DFT results

Si-III ((111)-plane biaxial strain: +0.5%) was studied in r²SCAN, where its strain energy E$_{s}$ equals 0.611 meV atom⁻¹ and its average in-plane normal stress (+ tensile, − compressive) equals 1.077 GPa.
Within r²SCAN, AgCuV2O4 (P-6m2) (remark: doubtful) is found to have a ΔH$_{f}$ of -1.80 eV atom⁻¹.
Within MACE-MPA-0 (machine-learned potential), MgPb$_{2}$SnSe$_{4}$ (P2/m, no. 10) is found to have an average volume per atom of 27.3 Å^3/atom.
K2MgSiS4 (I-42m) was studied in r2SCAN+D3(BJ)-ATM (remark: without LO-TO splitting), where its highest phonon wavenumber at q = 0 (without LO–TO splitting) equals 516 cm^-1.
Within r²SCAN, Li$_{2}$RhO$_{2}$F (P-3m1, no. 164) is found to have an electron band mass of 1.34 m_e.
Within WC, Mg$_{3}$HfTi$_{2}$Ir$_{3}$Ga$_{3}$ (Imm2, no. 44) (remark: doubtful) is found to have a harmonic average of the effective mass of holes over crystal directions of 0.653 m_e.
Within r²SCAN, In$_{3}$BAsSb$_{3}$ (R3m, no. 160) is found to have a min. optical phonon freq. at Γ (imag. as negative) of 31.24 cm^-1.
Within r2SCAN+SOC, AlLa2Y (I-4m2) is found to have a mean carrier speed at the Fermi energy of 2.761 10⁵ m/s.